Computed values

Q: What does r²SCAN give for Fᵢ-Ti(Zr) in baddeleyite (ZrO₂) (charge -1, atom: F with 3 Zr at 2.22 to 2.34 Å and 6 O at 2.29 to 2.63 Å, part of the defect)?
A: The net Bader charge on F in the ground state is -0.80 e.

Task: estimate the r2SCAN+rVV10//rev-vdW-DF2 result for the elementary step N₂O* → NO* + N* on O-covered Ru(0001) with 9.8 preadsorbed O atoms per nm² (cell cross-section 1.02 nm^2) (remark: not checked against measurements).
Answer: ΔE_r (each adsorbed species calculated separately) -0.97 eV

Q: What does r2SCAN+rVV10 give for perovskite BaZrO₃ with 1 Ga and 1 Ta both substituting for Zr per 8 formula units (lowest-energy configuration found, relaxed to zero stress, space group P4/m) (remark: not checked against measurements; its symmetry isn't settled)?
A: The average distance from Ga to its bonded neighbors is 2.055 angstrom, the minimum Ga bond distance d_min is 2.038 angstrom, the effective CN of Ga atoms is 6, the maximum displacement of gallium atoms from their ideal sites is 0.00 angstrom and the maximum displacement of oxygen atoms from their ideal sites is 0.08 angstrom.

Q: What does r2SCAN-D4/SMD//B3LYP-D4 with no outer waters and a literature proton hydration energy give for the aqueous equilibrium [La(C2HO4)(H2O)7]²⁺ ⇌ [La(C2O4)(H2O)7]⁺ + H⁺ (ligand, in any protonation state: oxalate) (remark: the same calculation in ωB97M-V/SMD missed its lab check; the method's mean absolute error on like measurements is 4.0 log units)?
A: The pK_a at 25 °C is 0.2.